DFT results

Crystal & Symmetry & Case & Method & Remark & Result \\
\hline
KLiCu2Br4 & I222 & Mg substituting for Li, 1 in 4 & r²SCAN+D3(BJ)-ATM & - & substitution energy 2.2 eV \\
Mg4AlSn & P4/mmm & Zn substituting for Al, 1 in 4 & HSE06 & doubtful: it includes the strain energy of another functional's geometry & substitution energy -0.1 eV \\
Ga$_{8}$PAs$_{7}$ & R3 & Ga-site Al (site 2 of 4), 1 out of 16 & r²SCAN & - & substitution energy -0.3 eV \\
KMgCuSe$_{2}$ & P2/c & - & LDA & doubtful: it includes the strain energy of another functional's geometry & formation energy -0.9 eV per atom \\
(110)-oriented BaAu$_{2}$Si surface & I4$_{1}$/amd & 3.8 Å thick film & WC & doubtful: the gap is so narrow that the bands may be crossed or inverted & calculated smallest direct gap 0.354 eV \\
(11$\bar{2}$0)-oriented VCoSi surface & R$\bar{3}$m & 5.6 Å thick film & r²SCAN+rVV10 & - & magnetic moment 0.5 μB per atom \\
YCo3Cu2 & P6/mmm & neutral Cu vacancy, 36-atom cell & HSE06 & - & density of states within about 0.4 eV of the Fermi level 0.318 states/eV per atom; spin polarisation near the Fermi level -0.77 %; net spin moment of the cell 27.02 μB; largest spin moment on one atom 1.865 μB \\
TiNb$_{2}$Pt & P4$_{2}$/mmc & Pt-site Fe, 1 out of 8 & r²SCAN & - & lattice constant a 5.115 Å; lattice constant c 5.110 Å; mean distance from the doped site to its 12 nearest neighbours 2.807 Å; change in volume per atom -0.824 % \\
MoNi2Zn & P4/mmm & (110) surface, 9.3 Å film & HSE06 & doubtful: it includes the strain energy of another functional's geometry & surface energy 2.3 J/m² \\
Cd5ZnS2Se4 & Cm & - & optB88-vdW & - & calculated widest gap near the Fermi level 0.661 eV; calculated gap between filled and empty levels 0.661 eV \\
Ti$_{6}$Ag$_{3}$Au$_{5}$ & Amm2 & - & MACE-MPA-0 (machine-learned potential) & - & volume 17 Å³ per atom \\
CaHfNi$_{2}$ & P4/mmm & - & GGA-PBEsol & - & density of states within about 0.4 eV of the Fermi level 0.630 states/eV per atom; shear modulus (Hill average) 41.22 GPa; Young's modulus (Hill average) 106.7 GPa; elastic constant C11 152.5 GPa; elastic constant C12 67.26 GPa; elastic constant C13 47.36 GPa \\
YAlSi & I41md & (110) surface, 7.2 Å film & r²SCAN+SOC & doubtful: it includes the strain energy of another functional's geometry & surface energy 1.2 J/m² \\
(100)-oriented IrRh surface & Pmmn & 12.1 Å thick film & r²SCAN & doubtful & density of states within about 0.2 eV of the Fermi level 1.294 states/eV per atom \\
Ag$_{6}$TaNbTe$_{8}$ & P$\bar{4}$m2 & - & PBEsol+DMFT & - & largest lasting moment of a d shell in the paramagnet 0.082 μB; largest instantaneous moment of a d shell 1.727 μB \\
(10$\bar{1}$0)-oriented La$_{3}$Rh$_{2}$PtSn$_{3}$ surface & P$\bar{6}$2m & 6.5 Å thick film & GGA-PBEsol & - & surface energy 1.2 J/m² \\
(110)-oriented Ti$_{2}$CoPd surface & P4/mmm & 7.9 Å thick film & GGA-PBEsol & - & magnetic moment 0.0 μB per atom \\
Mg$_{3}$Sc$_{9}$O$_{2}$ & P$\bar{3}$m1 & Mg-site Cu (site 2 of 2), 1 out of 6 & r²SCAN & - & substitution energy 0.0 eV \\
Zr$_{2}$MoGe$_{2}$ & P4/mbm & - & optB86b-vdW & - & density of states within about 0.4 eV of the Fermi level 0.397 states/eV per atom \\
(100)-oriented YbMgGe surface & Pnma & 14.4 Å thick film & r²SCAN & 4f levels left out & ionization energy 2.1 eV \\
ilmenite-type ZnTiO$_{3}$ & - & Ti-site Rh, 1 out of 8 & PBEsol+SOC & - & net spin moment of the cell 0.928 μB; largest spin moment on one atom 0.483 μB; largest orbital moment on one atom, in size 0.174 μB \\
Pd$_{9}$AgBi$_{2}$ & P4/mmm & Pd-site Au (site 2 of 4), 1 out of 18 & HSE06 & - & density of states within about 0.4 eV of the Fermi level 0.320 states/eV per atom \\
Pd$_{5}$Se$_{2}$ & C2/c & - & GGA-PBEsol & - & lowest optical phonon at the zone centre (negative if imaginary) 46.78 cm⁻¹ \\
(101)-oriented Mg$_{2}$Y$_{3}$Sc surface & P4/mmm & 7.0 Å thick film & LDA & doubtful: it includes the strain energy of another functional's geometry & surface energy 1.1 J/m² \\